Simulation summary

Calculations on a polar o-phase (Pca21) HfO₂ (101) film with 8 layers of metal ions and vacuum on both sides (polar c axis, 3 HCl adsorbed on each surface per 36 Å² cell, surfaces labeled by the as-cut polarization) with r2SCAN+rVV10 (remark: not checked against measurements; the film left that phase as it relaxed, and what it became depends on the search) yield a surface excess stress per side of the slab, parallel to the 5.01 Å cell axis (negative if compressive) of -2.23 N/m, an excess stress per surface transverse to the 5.01 Å cell edge (positive values tensile) of 4.03 N/m and an excess shear stress abs(σ12) per slab surface (axis 1 along the 5.01 Å lattice vector) of 0.08 N/m.